First-principles data

AlInSb2 (space group P3m1), (11-20)-oriented surface, 6.7 Å film by SevenNet-l3i5 (machine-learned potential) → surface energy per unit area 0.3 J/m²
Ga3AsSb2 (space group I-4m2), (100)-oriented surface, 8.5 Å film by HSE06 → electron affinity 3.8 eV
fluorite-type CoSi2 (space group Fm-3m), (111) surface, 18.6 Å film by vdW-DF → density of states within about 0.2 eV of the Fermi energy 0.487 states/eV per atom
HgPbTe2 (space group P3m1), nanosheet, 3 layers by r2SCAN+D3(BJ) → average nearest-neighbor distance ⟨d_NN⟩ 2.891 Å, thickness t measured between outermost atomic centres 22.27 Å, average interlayer spacing 8.471 Å
SnFe3 (space group P6_3/mmc), (0001)-oriented surface, 8.5 Å film by PBEsol → average nearest-neighbor distance ⟨d_NN⟩ 2.498 Å, slab thickness between the outermost nuclei 6.966 Å, minimum interatomic distance 2.436 Å
SnGeSSe (space group R3m), (11-20)-oriented surface, 8.0 Å film by r2SCAN → surface energy per unit area 0.2 J/m²
ZrHfN2 (space group P4/nmm) by PBE → density of states within about 0.4 eV of the Fermi energy 0.306 states/eV per atom
NiFe (space group R-3m), (11-20) surface, 8.7 Å film by PBE (remark: doubtful: it includes the strain energy of another functional's geometry) → surface energy per unit area 2.6 J/m²
TiMo3N4 (space group P-6m2), Mn substituting for Mo (site 2 of 2), 1 in 12 by PBEsol → density of states within about 0.4 eV of the Fermi energy 0.451 states/eV per atom, DOS spin polarization near E_F -2.58 %, net spin magnetisation per cell 1.937 μ_B, highest spin moment of any atom 1.859 μ_B
Ge2BiSb3Te8 (space group Pm) by rev-vdW-DF2 → lattice parameter a 7.448 Å, cell parameter along the b axis 4.301 Å, cell parameter along the c axis 14.01 Å, crystallographic density D_x 6.539 g/cc, average nearest-neighbor distance ⟨d_NN⟩ 2.996 Å, interaxial angle β in the conventional cell 100.1 °
C14 Os2Sc, Ti on the Sc site, 1 in 12 by WC (remark: doubtful: it includes the strain energy of another functional's geometry) → substitution energy E_sub 0.7 eV
AlGaNP (space group P3m1), neutral antisite Al on the Ga sublattice, 36-atom cell, from the pure elements by r2SCAN (remark: doubtful: it includes the strain energy of another functional's geometry) → formation energy E_f -1.3 eV
zinc tin diarsenide (space group R3m), Te on the As site (next to 1 Sn and 3 Zn), 1 in 14 by PET-OMat-S (machine-learned potential) → substitution energy E_sub -0.3 eV
PtNiSi2 (space group Pmc21), (010) surface, 5.9 Å film by PBE → surface energy per unit area 1.9 J/m²
CdZnTe2 (space group P3m1), (11-20) surface, 13.3 Å film by r2SCAN → calculated bandgap 1.9 eV
rock-salt scandium mononitride (space group Fm-3m), neutral Sc-site vacancy, 54-atom cell by optB88-vdW (remark: doubtful) → net spin magnetisation per cell 0.001 μ_B, highest spin moment of any atom 0.000 μ_B
C3Si (space group P3m1), As on the Si site, 1 in 9 by r2SCAN → lattice parameter a 2.823 Å, cell parameter along the c axis 4.733 Å, mean distance between the dopant and its 4 nearest neighbours 1.865 Å, relative variation of the volume per atom 0.710 %
Sn2Si2SSe7 (space group P1) by PBEsol (remark: doubtful) → harmonic average of the effective mass of holes over crystal directions 0.705 m_0
hafnium zirconate (space group P-4m2), neutral Zr-site vacancy, 24-atom cell, from the pure elements by PBE (remark: doubtful: it includes the strain energy of another functional's geometry) → formation energy E_f 15.8 eV
SnGeSi14 (space group Amm2) by TPSS (remark: doubtful) → electron band mass 0.30 m_0
AlGaInSb3 (space group Imm2), (010)-oriented surface, 8.9 Å film by HSE06@PBE → calculated lowest direct bandgap 1.145 eV
Ga2In2AsN3 (space group Fmm2) by SevenNet-0 (machine-learned potential) → G_VRH 29.70 GPa, Young's modulus (Voigt–Reuss–Hill average) 79.80 GPa, ω_max(Γ) of the simulation cell 415.3 cm-1, enthalpy of mixing ΔH_mix from the P-4m2 end members InGaN2 and InGaAs2 196.5 meV per atom
HfSnO4 (space group P21/m) by r2SCAN → lattice parameter a 5.996 Å, cell parameter along the b axis 3.449 Å, cell parameter along the c axis 7.185 Å, crystallographic density D_x 8.647 g/cc, average nearest-neighbor distance ⟨d_NN⟩ 2.034 Å, interaxial angle β in the conventional cell 111.0 °
wurtzite AlP (space group P63mc), (10-10) surface, 10.1 Å film by r2SCAN → valence band maximum below the vacuum level 6.0 eV